Computed values

## amorphous InGaZnO<sub>4</sub> (a-InGaZnO<sub>4</sub>), O vacancy holding one H (charge 0; as H on metal; the missing O was bonded to 2 Ga and 1 Zn; nearest metals Zn at 1.8 Å, Ga at 1.9 Å, Ga at 1.9 Å, Zn at 3.2 Å and In at 3.3 Å)
r2SCAN results
remark: not checked against measurements; a learned potential made the glass; it may ionize in a larger cell; this form is never the stable one in HSE06
standard deviation of the whole ESR pattern from In, Ga and H hyperfine splittings: 130.7 mT
standard deviation of the whole ESR pattern from In, Ga and H hyperfine splittings (without the nucleus that adds most): 28.3 mT
participation ratio of the spin (as a share of a cell of about 170 atoms): 0.027